formula  space group  system  theory  result
CsAgAu2Se2  C2/m  +1.6% biaxial strain in the (001) plane  DFT-r2SCAN  volume per atom 32.2 A^3/atom
tetragonal Tl5AgO2Te  P4/mmm, No. 123  -  DFT-r2SCAN  formation enthalpy -0.34 eV atom⁻¹
rhombohedral MgHg3S2Se2  R3m, No. 160  same cell size and shape as MgCd3S2Se2  DFT-PBEsol  stiffness matrix element C44 12.31 GPa; Voigt-Reuss-Hill Poisson ratio ν_VRH 0.390; speed of sound (longitudinal, polycrystalline) 3.390 km s⁻¹; isotropic aggregate V_S 1.439 km s⁻¹; Debye characteristic temperature from elastic data 163.7 K
rhombohedral ScHI2  R3m, No. 160  -  DFT (LDA)  electron band mass 0.84 m₀
YScCO  P63mc  -  ωB97X  calculated direct band gap 6.785 eV; median photon energy hν for optical transitions 10.91 eV
orthorhombic BaSrCuO2F2  Cmcm, No. 63  -  DFT-r2SCAN  density of states N(E) averaged over approximately E_F ± 0.4 eV 0.115 states/eV per atom; shear modulus (VRH average) 42.87 GPa; VRH-averaged elastic modulus E 111.6 GPa; Voigt-Reuss-Hill Poisson ratio ν_VRH 0.301; speed of sound (longitudinal, polycrystalline) 5.256 km s⁻¹; isotropic aggregate V_S 2.803 km s⁻¹
hexagonal MoIr7  P-6m2, No. 187  same cell size and shape as MoCo7  v2-sregTM  calculated E_gap 0.00 eV
tetragonal Y2CoPdC  P4/mmm, No. 123  +2% (001) biaxial strain, out-of-plane dimension fixed  DFT-r2SCAN  density of states N(E) averaged over approximately E_F ± 0.2 eV 0.452 states/eV per atom; E(ε) − E(0) 11.78 meV atom⁻¹; mean in-plane stress σ_∥ (positive = tensile) 5.123 GPa
hexagonal YZnAl  P6_3/mmc, No. 194  -3.6% (0001) biaxial strain, out-of-plane dimension fixed  SG4  calculated E_gap 0.00 eV
triclinic IAtCl2  P-1, No. 2  under 1 GPa pressure  ωB97X  calculated direct band gap 5.370 eV
orthorhombic BeZn3Se2Te2  Pmm2, No. 25  -  DFT-r2SCAN  formation enthalpy -0.66 eV atom⁻¹
tetragonal V3Co2Pt  P4/mmm, No. 123  same cell size and shape as V3Rh2Pt  DFT-PBEsol  stiffness matrix element C33 271.9 GPa; stiffness matrix element C44 92.66 GPa; Voigt-Reuss-Hill Poisson ratio ν_VRH 0.292; speed of sound (longitudinal, polycrystalline) 5.234 km s⁻¹; isotropic aggregate V_S 2.835 km s⁻¹; Debye characteristic temperature from elastic data 396.7 K